Calculated properties

Compound & System & Theory & Calculated electronic band gap [eV] \\
\hline
ZrAl3-type Pd$_{3}$In & uniaxially strained by +1.5% along [001] & LAK & 0.00 \\